Simulation summary

crystal  symmetry  case  method  density of states within about 0.2 eV of the Fermi level [states/eV per atom]
ZrSnS2Te2  Pm  free-standing 2D crystal, thickness of 3 layers  LDA  0.262
Ca4Au5In  P4/mmm  (110) surface, 7.6 Å film  r²SCAN  0.555